* RuBi$_2$O$_6$ (C2/m), +1.6% biaxial strain parallel to (100), zero out-of-plane strain: DFT-PBEsol near-Fermi-level density of states (DOS, window half-width ≈ 0.4 eV) 0.361 states/eV per atom, strain energy 6.397 meV atom⁻¹, average in-plane stress (σ$_{xx}$ + σ$_{yy}$)/2 (tensile > 0) 5.156 GPa
* RbKNaAgF$_6$ (F-43m): SOGGA calculated energy band gap 0.0 eV